First-principles data

1. (0001)-oriented Sc3Rh2 surface (P-3m1, #164), 16.6 Å thick: r2SCAN meta-GGA electron work function 2.84 eV
2. NbNi2Al5 (I4/mmm), (100) surface, 3.9 Å film: r²SCAN+rVV10 electron work function 4.51 eV
3. (100)-oriented CaPtGe surface (Imm2, #44), 10.8 Å thick: r2SCAN meta-GGA electron work function 3.59 eV
4. (11-20)-oriented Hf4GeC2Bi surface (P-6m2, #187), 6.7 Å thick: HISS electron work function 3.73 eV
5. AuAgSb (F-43m), (110) surface, 9.1 Å film: HSEsol electron work function 4.87 eV
6. (100)-oriented ScAgGa surface (Immm, #71), 8.9 Å thick: r2SCAN meta-GGA electron work function 4.33 eV
7. (010)-oriented MgZn6Ga2 surface (Immm, #71), 3.7 Å thick: HSE06 hybrid DFT electron work function 3.83 eV
8. TaTe2 (P-6m2, #187), 2D form, 1 monolayer: r2SCAN meta-GGA electron work function 5.01 eV